Computed values

AgNi2Zr2 [P4/mbm], (1 0 0)-oriented surface, film 10.5 angstroms in thickness by EAM (force field) => γ_surf 1.85 J/m^2
Cd4ZnSTe4 [Imm2], (100) surface, 8.9 Å film by vdW-DF3-opt1 (remark: doubtful: it includes the strain energy of another functional's geometry) => γ_surf 0.36 J/m^2
Au4Ga2Y3 [C2/m], (0 1 0)-oriented surface, film 9.0 angstroms in thickness by DFT-HSE06 (remark: doubtful: it includes the strain energy of another functional's geometry) => γ_surf 1.39 J/m^2
Pd8AuIn2 [C2/m], (001) surface, 6.0 Å film by DFT-PBEsol => γ_surf 1.63 J/m^2
AsGa3InSb3 [R3m], (11-20)-oriented surface, film 6.5 angstroms in thickness by PET-OMat-S (machine-learned potential) => γ_surf 0.39 J/m^2
CGe3Sn2 [Imm2], (1 0 0)-oriented surface, film 5.8 angstroms in thickness by DFT (LDA) => γ_surf 0.84 J/m^2
Ti3Zn2O [P4132], (001) surface, 10.1 Å film by HISS (remark: doubtful: it includes the strain energy of another functional's geometry) => γ_surf 2.02 J/m^2
rutile O2V, (0 0 1)-oriented surface, film 5.6 angstroms in thickness by DFT-r2SCAN => γ_surf 1.27 J/m^2
Ag3Al [C2/m], (1 0 0)-oriented surface, film 6.0 angstroms in thickness by PET-OMAD-S (machine-learned potential) => γ_surf 1.22 J/m^2
AlMnSi [Pnma], (0 1 0)-oriented surface, film 9.1 angstroms in thickness by SCAN+rVV10 (remark: doubtful: it includes the strain energy of another functional's geometry) => γ_surf 2.50 J/m^2
C2CrSc2 [C2/m], (0 0 1)-oriented surface, film 22.0 angstroms in thickness by HSE03 (remark: doubtful: it includes the strain energy of another functional's geometry) => γ_surf 2.13 J/m^2
CaInMg [P4/nmm], (1 0 0)-oriented surface, film 17.8 angstroms in thickness by DFT-r2SCAN => γ_surf 0.80 J/m^2